[DFT (r2SCAN)] Hf2Co3Si4 (P2_1/c), (0 0 1) surface plane, film thickness 9.6 Å: average DOS within approximately ±0.2 eV of the Fermi level = 0.597 states/eV per atom
[DFT (r2SCAN)] LaRhGa (P6_3/mmc), (11-20) surface plane, film thickness 8.7 Å: average DOS within approximately ±0.2 eV of the Fermi level = 0.699 states/eV per atom
[BLYP] RbKMn2Cl6 (Cmmm): total magnetic moment per atom = 1.00 μ_B/atom
[DD-RSH-CAM] CsHgAlF6 (P312), neutral F self-interstitial, supercell of 27 atoms: calculated energy separation between the highest filled and lowest empty states = 5.817 eV, total magnetization of the cell = 1 Bohr magnetons, highest spin moment of any atom = 0.740 Bohr magnetons
[DFT (PBEsol)] Sc4RhCu2Ga (R-3m), (10-10) surface plane, film thickness 6.6 Å: work function = 3.50 eV
[TM] Sc4Au2AgGa (R-3m), neutral Ga antisite on the Ag site, supercell of 32 atoms: average DOS within approximately ±0.4 eV of the Fermi level = 0.843 states/eV per atom
[BEEF-vdW] IrSi (P2_1/c), (0 1 0) surface plane, film thickness 15.9 Å (remark: doubtful: it includes the strain energy of another functional's geometry): surface energy per unit area = 2.08 J/m²
[DFT-LDA] zinc-blende InP (F-43m), Fe substituting for In, 1 in 16 (remark: doubtful: it includes the strain energy of another functional's geometry): energy of substitution = 2.41 eV